At the HSE06 level, a vacancy–silicon defect pair (v_Ga–Si_Ga) in zinc blende gallium(III) phosphide (charge +1, spin 3/2, about Cs symmetry, nucleus: P with 3 Ga at 2.35 to 2.36 Å, with the most spin) (remark: the ground state is unsure) shows a local spin population from Voronoi analysis of 0.678 electrons, a s contribution to the site's PAW-sphere spin magnetisation of 0.022 electrons, an integrated p spin density inside the atomic PAW sphere of 0.351 electrons and a Nd↑ − Nd↓ in the atom's PAW sphere of -0.001 electrons. According to B3LYP-D4/C-PCM, the third intermediate in the aqueous cleavage of the Si-O bond of Si(OH)3-OB(OH)2 (a cluster model of borosilicate glass) by HF with H3PO4 (3 further explicit waters, etchant at 1 mol/L, its parts already together, associative path; at this point: adduct) has an interatomic distance r(Si-O) for the bond to the departing group of 2.062 angstrom, a new Si–F bond length of 1.661 angstrom and a bond angle between the newly attached and departing groups of 178 degrees. At the one-shot HSE06 on r2SCAN+rVV10 orbitals and geometries level, a freestanding (101)-oriented tetragonal Hf0.5Zr0.5O2 (P42/nmc) thin film with a thickness of 6 cation layers (indexed on a 3.6 × 3.6 × 5.2 Å cell, Hf and Zr in alternate planes, 1×2 cell, bare, doped with 1 Si for Hf per 90 Å² cell, dopants in the middle layers) (remark: not checked against measurements) shows a Si solution energy E_sol (α-cristobalite as source, monoclinic HfO2 as by-product) of 0.930 eV per Si. At the PBEsol on HSE06 geometries level, a zirconium–barium defect pair (Zr_Hf–Ba_Hf) in baddeleyite-type hafnia (charge -1, spin 1/2, about C1 symmetry, nucleus: Hf with 7 O at 2.04 to 2.21 Å, 2.16 Å from the atom with the most spin) (remark: this charge is never the stable one) shows a local spin population from Voronoi analysis of -0.005 electrons. At the r2SCAN-D4//ωB97X-D3(BJ) level, gaseous RhO(hfac)(CO) (hfac: hexafluoroacetylacetonate) (remark: the singlet is spin-contaminated, so the true gap may be twice this) shows a singlet energy relative to the triplet of 32.3 kJ mol⁻¹. At the r2SCAN level, an O atom (bonded to 2 Ga and 1 Zn; 3.71 Å from the defect) at interstitial H (charge +1; as a hydroxyl; nearest metals Ga at 2.4 Å, Zn at 2.6 Å, Zn at 2.6 Å, Ga at 2.8 Å and Zn at 3.1 Å) in amorphous In-Ga-Zn oxide (In:Ga:Zn = 1:3:6) (remark: not checked against measurements; a learned potential made the glass; without the cell's charged background, about 0.2 eV higher per unit of positive charge; with the core hole its sign may differ) shows an initial-state oxygen 1s core-electron binding energy minus its mean value in the film without defects of 0.66 eV and an O 1s binding energy shift without final-state effects, relative to the same atom in the absence of the defect of 0.12 eV. At the PBEsol on rescaled r2SCAN geometries (VASP) level, the H interstitial at a 3SSF(5,3) on (0001) in SiC (silicon carbide) [#186] (4H, Zhdanov sequence towards the Si face, q = +1) (remark: not checked against measurements; a relaxation didn't converge; uncertain by about 0.01 eV from the potential step across the fault) shows an E_seg to the most favorable site near the polar fault's center, referenced to the side where the guest is lower in energy (negative = binding) of 0.067 eV. According to BEEF-vdW on rev-vdW-DF2 geometries, an ordered monolayer of the alcohol C10H5F17O (R-OH → RO* + H*, R = 1H,1H,2H,2H-perfluorodecyl, H* on a surface anion) on pristine m-ZrO2(001) (areal density 3.73 nm⁻², 1-molecule supercell) (remark: not checked against measurements; the surface may rebuild to a lower form) has an energy change per molecule on reaction of the gas with the uncoated surface (negative if energy is released) of -2.17 eV.